First-principles data

Crystal	Symmetry	Method	G [GPa]	Young's modulus of elasticity [GPa]
ThCd<sub>3</sub>	P6<sub>3</sub>/mmc, no. 194	r²SCAN	19	53
MgSc2S3	C2/m	r²SCAN	58	145